First-principles data

| crystal | space group | case | theory | remark | result |
|---|---|---|---|---|---|
| CaIrNiSi2 | I-4m2 | - | r²SCAN | - | E_f -0.81 eV per atom |
| InSbTe3 | R3m | - | optB88-vdW | - | lowest zone-center optical phonon frequency (negative if imaginary) 45.08 cm-1 |
| Ti2Zr4B3C | C2 | - | LDA | - | N(E) within ~0.2 eV of EF 0.630 states/eV per atom |
| MgAcGeBr | R-3m | - | LDA | doubtful: it includes the strain energy of another functional's geometry | E_f -1.18 eV per atom |
| BaCdS2O8 | R-3 | at the lattice parameters of BaMgS2O8 | r²SCAN+D4 | - | computed lowest direct bandgap 5.873 eV |
| carbon disulphide (CS2) | R-3c | - | LDA | - | volume 22.2 Å3/atom |
| zinc-blende cobalt mononitride | - | - | LDA | - | volume 9.1 Å3/atom |
| Sc2InN3 | P-3m1 | (0001) in-plane biaxial strain of -3.6%, no out-of-plane cell relaxation | WC | - | computed lowest direct bandgap 1.806 eV |